Within r2SCAN+rVV10, from the optical spectrum, Na₇InS₃ (P3̄m1) is found to have a plasma energy of the free electrons of 2.06 eV.

ScCuAs₂ (P4/nmm) (wavelength: 1550, thickness: 10) was studied in PBEsol, from the optical spectrum, where its plasma energy of the free electrons equals 5.23 eV.

ThSbTe (P4/nmm) (wavelength: 633, thickness: 10) was studied in PBE, from the optical spectrum, where its plasma energy of the free electrons equals 4.09 eV.

RbBi (Pmma) was studied in r2SCAN, from the optical spectrum, where its plasma energy of the free electrons equals 2.31 eV.

PdSb (Pm-3m) was studied in r2SCAN, from the optical spectrum, where its plasma energy of the free electrons equals 7.90 eV.

Within r2SCAN, from the optical spectrum, zirconium trichloride (ZrCl₃) (P6₃/mcm) is found to have a plasma energy of the free electrons of 2.77 eV.

Within PBEsol, from the optical spectrum, Th3C2As (P-3m1) (wavelength: 633, thickness: 10) is found to have a plasma energy of the free electrons of 3.00 eV.

Pt₄Al₅Si₃ (I4̄2m) was studied in r2SCAN, from the optical spectrum, where its plasma energy of the free electrons equals 6.07 eV.